Calculated properties

1. the reaction HCl* → Cl* + H* on Mo(110) precovered with 10.7 O per nm², 1.12 nm² cell: r2SCAN+rVV10//rev-vdW-DF2 (remark: the same calculation in rev-vdW-DF2 missed its lab check on clean surfaces' barriers; the layer rearranges into a lower form than its reference; the layer has a lower arrangement that the search missed; the saddle is mainly another motion than the bond's breaking) reverse activation energy relative to the separately adsorbed products 2.19 eV